Hf₂TiSe₄Te₂ (space group P3m1) / r2SCAN+D3(BJ)-ATM+SOC / heat of formation: -1.29 eV atom⁻¹
NbTi₃C₄ (space group Pmmm) / HSE06 (remark: doubtful: it includes the strain energy of another functional's geometry) / heat of formation: -0.97 eV atom⁻¹
cadmium aluminate (space group P4̄2m) / MS2 (remark: doubtful: it includes the strain energy of another functional's geometry) / heat of formation: -2.34 eV atom⁻¹ [expt.: CdAl2O4 (phase not stated): formation enthalpy = -458.8 kcal/mol (298 K)]
AgZnSbO₄ (space group I4̄) / MACE-MPA-0 (machine-learned potential) / heat of formation: -1.13 eV atom⁻¹
B4NP2As (space group Pmm2) / RPA@r2SCAN / heat of formation: -0.22 eV atom⁻¹
Y2SnTe4 (space group C2/m) / HSE06 / heat of formation: -1.26 eV atom⁻¹
K₂AuBi (space group Cmcm) / HSE06 / heat of formation: -0.48 eV atom⁻¹
Pt₅Cu (space group P4/mmm) / HSE06 (remark: doubtful: it includes the strain energy of another functional's geometry) / heat of formation: -0.06 eV atom⁻¹
BaSrGe2O6 (space group Fm-3m) / LDA (remark: doubtful: it includes the strain energy of another functional's geometry) / heat of formation: -2.54 eV atom⁻¹
GeRu₂O₆ (space group P3̄1m) / PBEsol / heat of formation: -1.18 eV atom⁻¹
SO2 (space group Ima2) / PBEsol (remark: doubtful) / heat of formation: -1.06 eV atom⁻¹
ScZr₄ (space group I4/m) / r²SCAN / heat of formation: 0.04 eV atom⁻¹
TiPdCuIn (space group F-43m) / OFR2 / heat of formation: -0.39 eV atom⁻¹
In₂Al₅P₇ (space group I4̄m2) / rMS-RPBEl (remark: doubtful: it includes the strain energy of another functional's geometry) / heat of formation: -0.52 eV atom⁻¹
AgCuIn₂Se₄ (space group I4̄) / MACE-MPA-0 (machine-learned potential) / heat of formation: -0.44 eV atom⁻¹
In₄AlSb₅ (space group I4̄m2) / HSE06 / heat of formation: -0.23 eV atom⁻¹
Ir₃Si (space group I4/mcm) / LDA (remark: doubtful: it includes the strain energy of another functional's geometry) / heat of formation: -0.41 eV atom⁻¹ [expt.: formation enthalpy = -36.7 kcal/mol (298 K)]
lanthanum fluorosulfide (space group P6₃/mmc) / AM05 / heat of formation: -3.12 eV atom⁻¹
Na₂LiSb (space group P6₃/mmc) / HSE06 / heat of formation: -0.59 eV atom⁻¹
ZrRhCuSn (space group F-43m) / HSE06 / heat of formation: -0.72 eV atom⁻¹
CsPH₂ (space group Imm2) / HSE06 / heat of formation: -0.34 eV atom⁻¹
ZrPd₄Pt₄ (space group Cm) / r²SCAN / heat of formation: -0.52 eV atom⁻¹
BaSrAlGe (space group Amm2) / HSE06 / heat of formation: -0.46 eV atom⁻¹
TiMo₄AlC₂ (space group P6̄m2) / r²SCAN / heat of formation: -0.16 eV atom⁻¹
HfZr₂O₆ (space group Cm) / BLYP (remark: doubtful: it includes the strain energy of another functional's geometry) / heat of formation: -3.59 eV atom⁻¹
AgGa₂AsTe₂ (space group I4̄m2) / r²SCAN / heat of formation: -0.34 eV atom⁻¹
Hg₃SSe₂ (space group Cc) / PET-MAD-S 1.6 (machine-learned potential) / heat of formation: -0.25 eV atom⁻¹
NbPd₄ (space group I4/m) / LDA / heat of formation: -0.40 eV atom⁻¹
SnGe₂SiO₈ (space group P4̄) / MACE-MPA-0 (machine-learned potential) / heat of formation: -2.00 eV atom⁻¹
In₄N₃P (space group P3m1) / PET-OMat-S (machine-learned potential) / heat of formation: 0.08 eV atom⁻¹
Sr₂NiAl (space group R3m) / r2SCAN+rVV10 / heat of formation: -0.15 eV atom⁻¹
ZrVNiSi₃ (space group Amm2) / r²SCAN / heat of formation: -0.47 eV atom⁻¹